First-principles data

When CaGa (Cmcm) is calculated with DFT (PBEsol), the density of electronic states g(E) within roughly 0.2 eV on either side of the Fermi level is 0.470 states/eV per atom.

When the (110) surface of YPtZn (I4mm) (5.0 Å film) is calculated with revPBE, the density of electronic states g(E) within roughly 0.2 eV on either side of the Fermi level is 0.703 states/eV per atom.